First-principles data

compound  space group  system  functional  result
CsTlNiSe2  Imm2  -  HSE06 hybrid DFT  theoretical band gap 1.04 eV
Sc3Ru2Co  P4/mmm  -  MACE-MPA-0 (machine-learned potential)  single-crystal elastic constant C44 45.28 GPa; Hill-averaged Poisson ratio 0.306; polycrystalline P-wave velocity 5.675 km s⁻¹; speed of sound (shear waves, polycrystal) 3.002 km s⁻¹; θ_D from the mean sound velocity 394.6 K
GaZnNi  P42/mmc  -  r2SCAN meta-GGA  reflectivity at 589 nm 39.56 %; RI at 589 nm 1.836; imaginary part of the refractive index at 589 nm 2.027; RI at 193 nm 1.100; imaginary part of the refractive index at 193 nm 2.117
Sr2Ca2NiCo3  Pm  2 + 2 superlattice  MACE-MPA-0 (machine-learned potential)  formation energy 0.15 eV atom⁻¹